formula	symmetry	system	theory	remark	result
Ta<sub>6</sub>C<sub>5</sub>	C2/m, no. 12	under biaxial strain of -1% in the (001) plane	DFT-r2SCAN	-	lattice parameter a 5.391 Å; lattice parameter b 9.349 Å; unit cell dimension c 5.470 Å; D<sub>calc</sub> 14.63 g/cc; mean nearest-neighbor separation 2.150 Å; minimum first-shell coordination distance d<sub>min</sub> of C 2.129 Å
InIr<sub>2</sub>Y<sub>2</sub>	Immm, no. 71	ε<sub>biax</sub> = +3% in the (100) plane, all other strains zero	DFT-r2SCAN	-	mean nearest-neighbor separation 2.816 Å; minimum first-shell coordination distance d<sub>min</sub> of Ir 2.562 Å; maximum distance from Ir to its first-shell neighbors 3.508 Å
NiCo3	Pm-3m	-	LAK	-	formation energy -0.05 eV atom⁻¹
Rb6OTe2	P-3m1	-	DFT-PBEsol	-	elastic constant C<sub>33</sub> 26.12 GPa; elastic constant C<sub>44</sub> 8.42 GPa; isotropic Poisson ratio (VRH) 0.253; longitudinal sound velocity v<sub>l</sub> (polycrystalline) 2.659 km s⁻¹; shear sound speed (polycrystalline) 1.529 km s⁻¹; θ<sub>D</sub>^el 152.9 K
GdPdZn2Al	Imm2	-	DFT-HSE06	-	calculated band-gap energy 0.00 eV
Al<sub>3</sub>P<sub>2</sub>As	P-4m2, no. 115	at 3 GPa	DFT-PBEsol	without LO-TO splitting	maximum zone-center phonon frequency (no LO-TO splitting) 477 cm-1
rhombohedral boron nitride	-	ε<sub>biax</sub> = +1.5% in the (0001) plane, all other strains zero	rev-vdW-DF2	-	E<sub>strain</sub> 12.86 meV atom⁻¹; average in-plane stress (tensile positive) 15.09 GPa
HgPb<sub>3</sub>Te<sub>4</sub>	Cmmm, no. 65	-	DFT-PBEsol	-	B<sub>0</sub> 46 GPa